Calculated properties

HSE06 ΔSCF on r2SCAN geometries gives an In atom (with a share of the trapped electrons; neighbours O at 2.09, 2.23, 2.28 and 2.32 Å; nearest metal Zn at 3.12 Å; 2.8 Å from the defect) at interstitial H (charge -1; as a hydroxyl; nearest metals In at 2.4 Å, In at 2.6 Å, Zn at 2.7 Å, Zn at 2.7 Å and In at 2.8 Å) in amorphous oxide of In and Zn in the atomic ratio 2:1 (remark: not checked against measurements; a learned potential made the glass; it may ionize in a larger cell; metals trap two of the electrons, and in HSE06 such forms are almost never as stable as charge +1; without the cell's charged background, about 0.2 eV higher per unit of positive charge) an indium 3d core-level binding energy minus its mean value in the film without defects of -1.25 eV.
r²SCAN predicts that an In atom (neighbours O at 2.09, 2.18, 2.27, 2.28 and 2.38 Å; H at 1.79 Å; nearest metal Zn at 2.95 Å; 1.79 Å from the defect) at an O vacancy with one H 3.0 Å away (charge -1; as H on metal; the missing O was bonded to 1 Ga and 2 Zn; the metals nearest to the vacant site are Ga at 1.6 Å, Zn at 1.7 Å, Zn at 2.0 Å, Zn at 3.0 Å and Zn at 3.2 Å) in non-crystalline In–Ga–Zn oxide with [In]:[Ga]:[Zn] = 5:1:3 (remark: such values missed their lab check, which had only other elements; a learned potential made the glass; it may ionize in a larger cell; metals trap two of the electrons, and in HSE06 such forms are almost never as stable as charge +1) has a ¹¹⁵In nuclear quadrupole coupling constant (C_Q) of -336 MHz and a quadrupole asymmetry parameter η of 0.60.
r²SCAN predicts that a solute Zr atom at the [1-10] symmetric tilt CSL boundary Σ27(115) in fcc Cu (solute swapped for a Cu atom 2.6 Å from the plane of the boundary, one per 1.00 nm² of boundary area) (remark: this method missed its lab check) has an energy change on moving the solute from a substitutional site in bulk Cu to the segregation site of -0.07 eV.
LDA gives polar o-HfO₂ with 6.25% of the cations replaced by Ca and 3.12% of the O sites left vacant as compensation (ε = -2% (biaxial), (001) film, Hf₃₀Ca₂O₆₂ SQS supercell, uniform P reversal along the tetragonal-mediated path) (remark: not checked against measurements) an energy barrier for polarization reversal of 50.4 meV per formula unit, an energy of the switched state referenced to the as-built state, dopants staying on the same sites of 45.9 meV per formula unit and a spontaneous polarisation along c, taken as half the switched charge of 48.5 μC/cm².
RPBE gives diffusion of the pair of substitutional O and a vacancy on N sites along the Σ5 (001) twist grain boundary in rock-salt TiN (remark: not checked against measurements) an energy barrier to migration along [310] of 2.48 eV, an energy barrier to migration along [-130] of 2.48 eV, a migration barrier along the easiest direction, referenced to bulk of -0.53 eV and a migration barrier in the easiest direction minus the bulk's, plus the segregation energy of -2.15 eV.
RPBE gives a single Pt adatom at a square-microfacet (A-type) step on the Ru(0001) surface (remark: the same calculation in r2SCAN+rVV10 missed its lab check on barriers) a terrace hopping barrier, upper terrace of 0.274 eV, a ledge diffusion barrier, hopping at the foot of the step of 0.690 eV, a step-edge crossing barrier for a downward hop, referenced to the adatom at the upper edge of 0.544 eV, a ΔEES for the hopping mechanism, ETS(descent) − ETS(terrace) of 0.126 eV, a step-descent barrier by exchange, from the upper step edge of 0.764 eV and a step-edge (Ehrlich–Schwoebel) barrier for interlayer exchange, descent saddle minus terrace saddle of 0.346 eV.
r2SCAN+rVV10 predicts that the band of the Si-N stretch of NH2 bonded to Si (3 modes per cell) at the reacting site before the step N-H* + Hf(OMe)4 → N-Hf(OMe)3* + MeOH on β-Si3N4(0001) with 6.0 NH2 and 6.0 NH per nm² (1.5 nm² cell) (remark: not checked against measurements) has an out-of-plane IR intensity per cell of 65 km/mol.
B3LYP-D4/C-PCM predicts that the intermediate in the aqueous cleavage of the Si-Br bond of Si(SiH3)3-Br (a cluster model of silicon after a halogen's etch) by water (4 further explicit waters, in pure water, associative path; at this point: adduct) has a distance between the central Si and the leaving Br of 2.891 angstrom, a new Si–O bond length of 1.836 angstrom and a new bond–leaving group bond angle of 178 deg.
r2SCAN molecular dynamics predicts that the recoil ejection of HfBr from the surface of hydroxylated monoclinic HfO2(001), with 7.6 bridging OH per nm², then modified (OH replaced by Br: 5.7 per nm²) (single trajectory, E_recoil = 15.82 eV, HfBr with its bridging ligands kicked collectively along the outward normal, 4 Hf–O + 1 Hf–Br + 1 Br–Hf bonds to the surface, Hf depth 2.67 Å below the top atom, cell area 1.06 nm², 0 K, leaving fragment = kicked atoms + ligands still attached − any lost) (remark: may be off, as the trajectory didn't conserve energy well) has a sphere-projected magnetic moment of the leaving fragment at 167.8 fs of 0.00 μ_B, a sphere-projected magnetic moment of the leaving fragment at 214.3 fs of 0.00 μ_B, a sphere-projected magnetic moment of the leaving fragment at 274.3 fs of 0.00 μ_B, a sphere-projected magnetic moment of the leaving fragment at 332.8 fs of 0.00 μ_B, a sphere-projected magnetic moment of the leaving fragment at 424.3 fs of 0.00 μ_B and a sphere-projected magnetic moment of the leaving fragment at 487.3 fs of 0.00 μ_B.
optB88-vdW//rev-vdW-DF2 gives the reaction Si₃H₈* → SiH₃SiH₂SiH₂* + H* on Si-terminated NbSi₂(10-12) precovered with 7.8 CH₃O per nm² (1.53 nm² of surface per periodic cell) (remark: the same calculation in rev-vdW-DF2 missed its lab check on clean surfaces' barriers; the barrier may be too high, as the path starts above the reactants' lowest state; the surface itself rearranges; the layer rearranges into a higher form than its reference, and a lower one may exist) an energy of the activated complex relative to the reactant in the gas phase of 1.40 eV.
harmonic transition-state theory on r2SCAN+rVV10//rev-vdW-DF2 predicts that hydrogen loss from adsorbed cyclo[CCH₂CHCHCHCHCH₂CH] forming cyclo[CCCH₂CHCHCHCHCH₂]* and H* on Al/Cu-terminated θ-CuAl₂(101) (remark: the same calculation in rev-vdW-DF2 missed its lab check on barriers; the surface itself rearranges) has a log10(k1/s⁻¹), forward step, T = 200 °C of 0.8, a log10(k1/s⁻¹), forward step, T = 300 °C of 3.3 and a log10(k1/s⁻¹), forward step, T = 400 °C of 5.1.
r²SCAN gives C replacing O, plus added H, near the interface of an amorphous HfO₂ layer on amorphous In₃GaZn₂O₈ (6.4 Å into the a-In₃GaZn₂O₈ from interface 2) (remark: one site in one model; one charge is only metastable; the glass itself may hold the carrier; the passivant doesn't stay bonded at the defect; includes a wider rearrangement of the stack; the same calculation in HSE06 missed its lab check) a +7/+5 CTL referenced to the VBM of amorphous In₃GaZn₂O₈ of 1.56 eV.
r2SCAN + harmonic transition-state theory predicts that a silicon dangling bond with two O back-bonds and one Si back-bond near the SiO₂/Si(110) interface (1.4 Å into the amorphous SiO2 from interface 1, total charge 0, reaction: Si-F + H2O → Si-OH + HF) (remark: one path at one site in one model; a route with other bond changes is lower; the products have a lower arrangement; only H's modes are counted, with one too many at the saddle; no tunnelling; not checked against measurements) has a H/D KIE for the reverse step at 125 °C of 1.8 and a H/D KIE for the reverse step at 400 °C of 1.3.
RPBE on rescaled rev-vdW-DF2 geometries predicts that substitutional H on the Si site 0.6 Å below the Ni-terminated δ-Ni₂Si(100) surface (b < a < c, H at the edge of the vacancy, including the vacancy formation energy) (remark: the same calculation in rev-vdW-DF2 missed its lab check on pure metals) has an energy of the impurity at this site relative to the same kind of site 3.5 Å deep (negative means more stable here) of 0.12 eV.
r2SCAN ΔSCF on r2SCAN+rVV10 geometries gives a C atom (bonded to 3 H and N; C-N 1.47 Å; one of 4 alike) of intact adsorbed Sn(NMe2)4 on pristine (001) facet of C54-type TiSi₂ (coverage 0.64 × 10¹⁴ cm⁻²) (remark: not checked against measurements; the thin slab distorts; the surface is metastable, as it has a lower form; partly dissociated, with a bond stretched by over 18%; at best metastable, as a reacted form is lower) a work-function-corrected C 1s binding energy shift (adsorbate-free surface Φ added) from C bonded to 3 H and N in tetrakis(dimethylamido)tin(IV) vapour of -1.77 eV, a ΔEB(C 1s), initial-state part (vs. C bound to 3 H and N in gas-phase Sn(NMe2)4, adsorbate-free surface WF added) of 0.26 eV and a final-state (screening) part of the C 1s shift (relative to C bonded to 3 H and N in gaseous Sn(NMe2)4, after adding the adsorbate-free surface's work function) of -2.03 eV.
HSE06 ΔSCF gives a Ge atom (bonded to 4 Ge at 2.45 to 2.78 Å; 4.4 Å from the defect's centre; 5.2 Å into the Ge from the interface) at interstitial H (charge -1; 7.8 Å into the Ge from the interface) in a stack of GeO₂ layer on the (001) surface of germanium (remark: atoms' shifts narrowly missed their lab check; one small model of the interface) a Ge 2p core-level shift relative to the same atom in the defect-free structure of -0.80 eV.
ωB97X-D3(BJ) predicts that the product complex of the gas-phase ligand exchange Nb(N(CH3)2)5 + AlH(CH3)2 → NbH(N(CH3)2)4 + Al(N(CH3)2)(CH3)2 (singlet) has a S − S(separated reactants) at 298 K and 1 bar of -219.5 J/(mol K), an internuclear distance R(N–Al) of the additional bond between the two reactant fragments of 1.94 angstrom, a MBO(N–Al) for the additional bond between reactants 1 and 2 of 0.57 and a Hirshfeld group charge Q of the atoms originating from the first reactant of 0.17 e.
PBEsol at r2SCAN's lattice predicts that the Y_La–Oᵢ complex in A-type La₂O₃ (charge -2, at a 4-fold site of O, C1 symmetry, local vibrational mode: the only one, mostly of atoms other than the defect's O) (remark: its lab check passed, but had no case like this; the structure may be metastable in r2SCAN) has a mode frequency (harmonic) of 571 cm-1.
RPBE on r2SCAN geometries predicts that an extra K atom in amorphous Ti42Si8N50 (relaxed from the largest voids, mean over sites) (remark: not checked against measurements; a learned potential made the glass) has a solution energy referenced to bulk K of 1.33 eV.
ωB97X-D3(BJ) predicts that the product complex of the gas-phase ligand exchange Ir(cod)Cp + Al(CH3)3 → Ir(CH3)(cod) + Al(CH3)2Cp (singlet; cod: 1,5-cyclooctadiene) has a S − S(separated reactants) at 298 K and 1 bar of -199.9 J/(mol K), an internuclear distance R(Ir–Al) of the additional bond between the two reactant fragments of 2.46 angstrom, a MBO(Ir–Al) for the additional bond between reactants 1 and 2 of 0.54 and a Hirshfeld group charge Q of the atoms originating from the first reactant of 0.18 e.
HSE06 ΔSCF on r2SCAN+rVV10 geometries predicts that a Zn atom (bonded to 2 C, and to 2 O of the surface) of intact adsorbed ZnEt2 on ZrO₂(-111) (monoclinic, clean surface) (coverage 0.75 × 10¹⁴ cm⁻²) (remark: its lab check passed, but had no case like this; its calibration, in a metal, may not carry over) has a binding energy Eb of the zinc 2p3/2 level with respect to the vacuum level of the surface without adsorbates (calibrated to one measured line) of 1026.23 eV.
r2SCAN+rVV10//rev-vdW-DF2 predicts that the gas-to-solid reaction forming one MoSi₂(s) from Mo(PF₃)₆(g) and 2/3 Si₃H₈(g), with 6 PF₃(g) and 8/3 H₂(g) as by-products (remark: this method missed its lab check, putting depositions too far uphill) has a reaction free energy at 200 °C with each gas at 1 bar of -2.97 eV, a reaction free energy at 300 °C with each gas at 1 bar of -3.98 eV and a reaction free energy at 400 °C with each gas at 1 bar of -4.97 eV.
HSE06 predicts that Ag_Al in gallium aluminum phosphide (GaAl₃P₄) (P-43m) (atomically ordered alloy) (remark: less sure for a partly filled d or f shell) has a charge-state transition level (+/0) referenced to the VBM of 0.20 eV, a donor ionization energy (+/0) of 2.11 eV, an acceptor ionization energy (0/-) of 0.79 eV, a charge-state transition level (0/-) under the CBM of 1.52 eV, a charge-state transition level (-/2-) referenced to the VBM of 1.20 eV and a charge-state transition level (-/2-) under the CBM of 1.11 eV.
r²SCAN predicts that Ga migration by the interstitial mechanism in zinc-blende ZnS (F-43m) (path: the lowest for long-range travel, charge +3) (remark: a rival form or path lies close; not checked against measurements) has a migration barrier at a hydrostatic volumetric strain of -1.5% of 2.070 eV, a migration barrier at a hydrostatic volumetric strain of +1.5% of 2.027 eV, a migration energy at -2% biaxial strain in the (001) plane for the most favorable orientation of 1.956 eV, a migration energy at +2% biaxial strain in the (001) plane for the most favorable orientation of 1.833 eV, a migration energy at -1% strain under uniaxial stress along [110], most favorable orientation of 2.017 eV and a migration energy at +1% strain under uniaxial stress along [110], most favorable orientation of 2.006 eV.
BEEF-vdW on rev-vdW-DF2 geometries predicts that an ordered monolayer of the alkyne C12H5F17 (Ge-H* + R-C≡CH → Ge-CH=CHR*, R = 1H,1H,2H,2H-perfluorodecyl) on H/Ge(111) (1 ML, on-top sites) (remark: not checked against measurements; a small difference, which magnifies errors) has a reaction energy per additional molecule as coverage goes from 2.41 to 2.89 nm⁻² (negative if favourable) of -3.6 eV and a reaction energy per additional molecule as coverage goes from 2.89 to 3.61 nm⁻² (negative if favourable) of -2.2 eV.
HSE06-D3(BJ)//r2SCAN+rVV10 predicts that the ligand transfer O* + MoF6 → O-MoF5* + F*, which hands F to a top Mg atom (originally bonded to 5 O) on adsorbate-free MgO(100) (simulation cell with a 1.41 nm² cross-section parallel to the surface) (remark: not checked against measurements) has an adsorption energy before reaction (negative if bound) of -2.36 eV.
HSE06 predicts that the Mg_Ga–V_P complex in 3C-GaP (charge -3, spin 1/2, about Cs symmetry, nucleus: P with 4 Ga at 2.36 to 2.38 Å, 6.27 Å from the atom with the most spin, mean of 2 alike) (remark: the isotropic part lacks core polarization) has a smallest-magnitude principal value of the ³¹P hyperfine tensor of 32.8 MHz, a ³¹P A-tensor principal component of second-largest magnitude of 33.3 MHz and a ³¹P principal hyperfine coupling constant (largest in magnitude) of 52.7 MHz.
HSE06 predicts that a N3≡Ga• dangling bond near the SiO₂/GaN polar-face interfaces (0.7 Å into the GaN from interface 1, the Ga face, (0001), of GaN against SiO2, total charge 0, reaction: among the atoms of Ga-Cl + H2O, a step that breaks Ga-O, Ga-O and Ga-Cl and forms Ga-Cl, Ga-O and Ga-O) (remark: one path at one site in one model; a more direct path may be much lower; not checked against measurements) has an activation barrier in the forward direction of 1.31 eV and a reverse reaction barrier of 1.67 eV.
rev-vdW-DF2 predicts that an ordered monolayer of the carboxylic acid C19H38O2 (R-COOH → RCOO* + ½ H2, R = octadecyl) on adsorbate-free Co(0001) surface (packing density 3.81 molecules/nm², 1 per supercell) (remark: not checked against measurements; uncertain by about 0.2 μB) has a change in slab spin moment due to the molecular overlayer (ferromagnetic state) of -0.1 μB per molecule.
r2SCAN on r2SCAN+rVV10 geometries predicts that a C atom (in a molecule with no bond to the surface; bonded to 3 H and O) of intact adsorbed SiMe3(OMe) on OH- and H-passivated Si(100)-2×1 (one of each per dimer, OH lining one side of the row and H the other) (coverage 0.85 × 10¹⁴ cm⁻²) (remark: the surface is metastable, as it has a lower form) has a Bader charge on C in the ground state of 0.54 e, a Bader charge of C with the core hole (hole charge included) of -0.55 e and an adsorbate Bader electron gain in the core-hole state (overstates charge transfer) of 0.07.
r2SCAN+rVV10 gives an adsorbed Pd monomer at a type-B step (triangular microfacet) on Zn(0001) (remark: this method missed its lab check on metal adatoms; probably depends on the cell's size; one such structure, met by chance) an adsorption energy relative to the gas-phase atom after incorporation into or restructuring of the surface of -4.899 eV.
r2SCAN+rVV10 gives one carbon atom on free-standing single-layer hexagonal BN containing a single boron vacancy (remark: barely checked against measurements) a change in adsorption energy from the pristine sheet to the deepest site, negative if more strongly bound of -12.20 eV.